Calculated properties

## AuCu2Sn in Amm2
DFT-PBEsol results
bulk modulus: 120 GPa

## LaAuCdGe2 in I-4m2
DFT-PBEsol results
Drude plasma energy (mean over directions): 4.873 eV
Drude plasma energy (in the basal plane): 3.856 eV
Drude plasma energy (along c): 6.441 eV
resistivity times mean free path, ρλ (mean over directions): 13.39 10⁻¹⁶ Ω m²
resistivity times mean free path, ρλ (in the basal plane): 21.95 10⁻¹⁶ Ω m²
resistivity times mean free path, ρλ (along c): 7.524 10⁻¹⁶ Ω m²